Computed values

With harmonic transition-state theory on optB88-vdW//rev-vdW-DF2, we obtain for the reaction Ta(NH3)Br4* → Ta(NH2)Br4* + H* on N-terminated ε-TaN(10-11) (remark: the same calculation in rev-vdW-DF2 missed its lab check on barriers; a reactant or product has no intact minimum) a log10(k_f/s⁻¹) at 200 °C of 1.7, a log10(k_f/s⁻¹) at 300 °C of 3.7 and a log10(k_f/s⁻¹) at 400 °C of 5.0.